Simulation summary

In4P2AsSb in #5 / PET-OMat-S (machine-learned potential) / modulus of rigidity (Hill average) 24.72 GPa / Hill Young's modulus EH 63.34 GPa / largest normal-mode wavenumber at the simulation cell's Brillouin-zone center 293.1 1/cm / configurational energy (Pmm2 ordering taken as zero) 0.060 meV atom⁻¹ / polycrystalline Poisson's ratio ν (Hill average) 0.281 / Vickers hardness HV from an empirical formula 3.733 GPa
LiYS2 in #166, with the lattice vectors of LiScS2 / PET-OMat-S (machine-learned potential) / modulus of rigidity (Hill average) 39.82 GPa / Hill Young's modulus EH 102.4 GPa / elastic stiffness constant C11 156.0 GPa / elastic stiffness constant C12 61.84 GPa / elastic stiffness constant C13 45.88 GPa / elastic stiffness constant C33 111.0 GPa
ordered Si0.5Ge0.5 in #8 / r²SCAN / modulus of rigidity (Hill average) 63.14 GPa / Hill Young's modulus EH 151.7 GPa
BaSc2TiO6 in Imm2 / MACE-MPA-0+D3(BJ) (machine-learned potential) / modulus of rigidity (Hill average) 53.57 GPa / Hill Young's modulus EH 140.3 GPa / polycrystalline Poisson's ratio ν (Hill average) 0.309 / longitudinal acoustic velocity (polycrystalline average) 6.378 km s⁻¹ / S-wave velocity of the polycrystalline material 3.351 km s⁻¹ / Debye temperature ΘD from the average sound velocity 475.5 K
Zr2TiSiO8 in Cmmm / SevenNet-l3i5 (machine-learned potential) / modulus of rigidity (Hill average) 103.5 GPa / Hill Young's modulus EH 268.8 GPa / polycrystalline Poisson's ratio ν (Hill average) 0.298 / longitudinal acoustic velocity (polycrystalline average) 8.718 km s⁻¹ / S-wave velocity of the polycrystalline material 4.673 km s⁻¹ / Debye temperature ΘD from the average sound velocity 692.8 K
CuZn2AlS4 in #121 / PET-MAD-S 1.6 (machine-learned potential) / modulus of rigidity (Hill average) 32.73 GPa / Hill Young's modulus EH 85.93 GPa / elastic stiffness constant C11 102.2 GPa / elastic stiffness constant C12 62.52 GPa / elastic stiffness constant C13 63.90 GPa / elastic stiffness constant C33 102.9 GPa
InN in F-43m / GFN1-xTB (tight binding) / modulus of rigidity (Hill average) 30.68 GPa / Hill Young's modulus EH 81.32 GPa / energy difference ΔE with respect to the wurtzite phase -9.45 meV atom⁻¹ / polycrystalline Poisson's ratio ν (Hill average) 0.325 / Vickers hardness HV from an empirical formula 4.633 GPa / longitudinal acoustic velocity (polycrystalline average) 4.392 km s⁻¹; vs experiment: InN (wurtzite, P63mc): Knoop hardness = 1140 kgf/mm²
HfN in #225, with the lattice vectors of TiN / SevenNet-0 (machine-learned potential) / modulus of rigidity (Hill average) 156.7 GPa / Hill Young's modulus EH 414.3 GPa / elastic stiffness constant C11 1308 GPa / elastic stiffness constant C12 -71.24 GPa / elastic stiffness constant C44 16.72 GPa / polycrystalline Poisson's ratio ν (Hill average) 0.322; vs experiment: unstrained HfN (cubic, Fm-3m): shear modulus = 202 GPa, Poisson's ratio = 0.25; unstrained HfN (rock salt, Fm-3m): Young's modulus = 411 GPa
PdTi3Ge2Si2 in #6 / SevenNet-0 (machine-learned potential) (remark: doubtful: it relaxed to a cell whose proportions differ from the given one's by over 8%) / modulus of rigidity (Hill average) 39.05 GPa / Hill Young's modulus EH 106.2 GPa
MoRhNi2 in #156 / SevenNet-0 (machine-learned potential) / modulus of rigidity (Hill average) 51.26 GPa / Hill Young's modulus EH 144.5 GPa / elastic stiffness constant C11 352.5 GPa / elastic stiffness constant C12 282.9 GPa / elastic stiffness constant C13 176.5 GPa / elastic stiffness constant C33 412.3 GPa
Na2V3S6Te in P-62m / PET-MAD-S 1.6 (machine-learned potential) / modulus of rigidity (Hill average) 30.64 GPa / Hill Young's modulus EH 79.40 GPa / elastic stiffness constant C11 151.8 GPa / elastic stiffness constant C12 44.26 GPa / elastic stiffness constant C13 9.55 GPa / elastic stiffness constant C33 154.8 GPa
Na3Li3As2 in P3m1 / PET-MAD-S 1.6 (machine-learned potential) / modulus of rigidity (Hill average) 6.49 GPa / Hill Young's modulus EH 17.97 GPa / elastic stiffness constant C11 39.31 GPa / elastic stiffness constant C12 35.25 GPa / elastic stiffness constant C13 3.53 GPa / elastic stiffness constant C33 71.67 GPa
CsReS4 in #141 / MACE-MPA-0 (machine-learned potential) / modulus of rigidity (Hill average) 4.71 GPa / Hill Young's modulus EH 12.63 GPa / elastic stiffness constant C11 17.28 GPa / elastic stiffness constant C12 6.83 GPa / elastic stiffness constant C13 12.28 GPa / elastic stiffness constant C33 34.65 GPa
Sr2HfPbO6 in #225, under an applied pressure of 5 GPa / LDA / modulus of rigidity (Hill average) 84.82 GPa / Hill Young's modulus EH 221.6 GPa / elastic stiffness constant C11 378.8 GPa / elastic stiffness constant C12 96.35 GPa / elastic stiffness constant C44 59.51 GPa
SrGaGeH in #156 / PBEsol / modulus of rigidity (Hill average) 41.51 GPa / Hill Young's modulus EH 98.33 GPa / elastic stiffness constant C11 141.2 GPa / elastic stiffness constant C12 35.11 GPa / elastic stiffness constant C13 22.62 GPa
ZnTlGaO4 in #160, with the lattice vectors of ZnTlAlO4 / PBE / modulus of rigidity (Hill average) 45.63 GPa / Hill Young's modulus EH 125.8 GPa / elastic stiffness constant C11 231.8 GPa / elastic stiffness constant C12 148.1 GPa / elastic stiffness constant C13 133.5 GPa
Mg6AuSb in #38 / PET-OMat-S (machine-learned potential) / modulus of rigidity (Hill average) 14.81 GPa / Hill Young's modulus EH 39.66 GPa / polycrystalline Poisson's ratio ν (Hill average) 0.339 / longitudinal acoustic velocity (polycrystalline average) 3.738 km s⁻¹ / S-wave velocity of the polycrystalline material 1.844 km s⁻¹ / Debye temperature ΘD from the average sound velocity 219.5 K
NaCl-type CuCl / PBEsol / modulus of rigidity (Hill average) 10.20 GPa / Hill Young's modulus EH 29.28 GPa / energy difference ΔE with respect to the wurtzite phase 151.5 meV atom⁻¹ / polycrystalline Poisson's ratio ν (Hill average) 0.435 / longitudinal acoustic velocity (polycrystalline average) 4.121 km s⁻¹; vs experiment: CuCl (F-43m): shear modulus = 8.9 GPa, Young's modulus = 24.8 GPa; CuCl (zincblende, F-43m): Poisson's ratio = 0.396 (Hill average from single-crystal stiffnesses, ultrasonic pulse), longitudinal speed of sound = 3.512 km/s (Hill average from single-crystal stiffnesses, ultrasonic pulse)
CsKTeCl6 in #216 / PET-MAD-S 1.6 (machine-learned potential) / modulus of rigidity (Hill average) 6.99 GPa / Hill Young's modulus EH 17.73 GPa / elastic stiffness constant C11 19.64 GPa / elastic stiffness constant C12 9.33 GPa / elastic stiffness constant C44 8.56 GPa / polycrystalline Poisson's ratio ν (Hill average) 0.269
Ba2CaMoO6 in #87 / PET-OMAD-S (machine-learned potential) / modulus of rigidity (Hill average) 51.13 GPa / Hill Young's modulus EH 133.8 GPa / elastic stiffness constant C11 189.7 GPa / elastic stiffness constant C12 80.01 GPa / elastic stiffness constant C13 71.78 GPa / elastic stiffness constant C33 221.8 GPa
Ta2ReMoP4 in #156 / PET-OMat-S (machine-learned potential) / modulus of rigidity (Hill average) 119.9 GPa / Hill Young's modulus EH 302.3 GPa / elastic stiffness constant C11 298.7 GPa / elastic stiffness constant C12 138.5 GPa / elastic stiffness constant C13 145.5 GPa / elastic stiffness constant C33 482.0 GPa
Sn2Pb2Se3Te in #123 / PET-OMAD-S (machine-learned potential) / modulus of rigidity (Hill average) 21.95 GPa / Hill Young's modulus EH 57.51 GPa / elastic stiffness constant C11 128.5 GPa / elastic stiffness constant C12 11.42 GPa / elastic stiffness constant C13 11.64 GPa / elastic stiffness constant C33 128.0 GPa
BaNbS3 in #194 / PET-OMAD-S (machine-learned potential) / modulus of rigidity (Hill average) 16.36 GPa / Hill Young's modulus EH 44.38 GPa / elastic stiffness constant C11 79.85 GPa / elastic stiffness constant C12 32.71 GPa / elastic stiffness constant C13 25.60 GPa / elastic stiffness constant C33 146.4 GPa
La2RuAlO6 in #123 / PET-OMat-S (machine-learned potential) / modulus of rigidity (Hill average) 59.50 GPa / Hill Young's modulus EH 161.3 GPa / elastic stiffness constant C11 314.5 GPa / elastic stiffness constant C12 157.8 GPa / elastic stiffness constant C13 91.26 GPa / elastic stiffness constant C33 361.1 GPa